Calculated properties

formula, space group, system, theory, remark, result
Pt4CuAl10, I4/mmm, [110] axis strained uniaxially by -2.4%, GGA-PBE, -, volume 17.1 Å³ per atom
NbSTe, P-6m2, -, GGA-PBEsol, doubtful: it includes the strain energy of another functional's geometry, energy of formation -0.77 eV per atom
Ni3SO6, R3, +0.75% equibiaxial strain in (0001), LDA+U, not the ground state, net moment 0.60 μB per atom
ordered BePbAs1.5P0.5, R3m, -, GGA-PBEsol, -, lattice constant a 3.957 Å; lattice constant c 39.86 Å; density 6.343 g/cm³; mean distance to the nearest neighbour 2.379 Å
Sn2FeNbO6, P4/mmm, at a pressure of 3 GPa, PET-OMat-S (machine-learned potential), -, volume 12.8 Å³ per atom
InGaS2, -, sheet, HSEsol, -, electron affinity 4.21 eV
Pb3HfTi2O9, P4/mmm, -, GGA-PBEsol, -, mean electron mass 0.71 electron masses
Ta4WZr2C7, Cm, -, r²SCAN, -, energy of formation -0.72 eV per atom
CSi7, Cm, -, SevenNet-l3i5 (machine-learned potential), -, volume 17.7 Å³ per atom
Ga3PAs2, I-4m2, -, MACE-MPA-0 (machine-learned potential), -, elastic constant C44 49.73 GPa; Poisson's ratio (Hill average) 0.272; Vickers hardness (empirical estimate) 5.802 GPa; longitudinal speed of sound in a polycrystal 5.075 km/s; transverse speed of sound in a polycrystal 2.841 km/s; elastic Debye temperature 332.6 K
Co3Ni2Si10, C2/m, -, r2SCAN+rVV10, -, density of states within about 0.4 eV of the Fermi level 0.205 states/eV per atom
IrPdSi2, Pmc21, -, GGA-PBE, -, energy of formation -0.61 eV per atom